DFT results

ZrHfS4 in C2/m, isolated sheet, thickness of 2 layers by r²SCAN+rVV10 -> electron affinity (EA) 5.32 eV
InS in R3m, sheet, 4 layers by revPBE+D3(BJ) (remark: doubtful) -> electron affinity (EA) 4.92 eV
SnSiO4 in I41/amd, neutral Si antisite on the Sn site (Si_Sn), 36-atom host supercell by DFT-PBE -> mean outward NN displacement Δr around the defect -0.009 Å, largest displacement of a host atom 0.429 Å
Al2NP in P3m1, S atom occupying a N lattice site (S_N), 1/9 substitution by DFT-PBEsol (remark: doubtful) -> substitution energy 0.26 eV
Si3C2Ge in Imm2, P atom occupying a C lattice site (P_C), x_P = 25% by DFT-PBE -> DOS near EF (about ±0.4 eV) 0.155 states/eV per atom
MgZnSi2N4 in P21 by SevenNet-l3i5 (machine-learned potential) -> average volume per atom 10.7 Å³ per atom
AlGaO3 in R32 by SevenNet-l3i5 (machine-learned potential) -> average volume per atom 9.4 Å³ per atom
InZnSiN3 in Cc by DFT-PBEsol -> ΔHf -0.60 eV atom⁻¹
SiO2 in P1, Ge atom occupying a Si lattice site (Ge_Si) (site 2 of 4), 1/8 substitution by DFT (LDA) -> computed largest Eg near the Fermi energy 5.037 eV, computed highest occupied to lowest unoccupied eigenvalue gap 5.037 eV; vs measured: undoped SiO2 (phase not stated): band gap = 8.8 eV (approximate value)
B6N3As2P in Cm by DFT-PBEsol -> ΔHf -0.19 eV atom⁻¹
CuPt-ordered AlGaAs2, neutral As vacancy (V_As) (next to 3 Al and 1 Ga), 28-atom host supercell by PBE+D3 (remark: doubtful) -> total spin moment ms of the cell 0.481 μB, max. atomic spin moment ms 0.074 μB
BiAgS2 in R-3m by DFT-PBEsol -> computed smallest direct gap 1.848 eV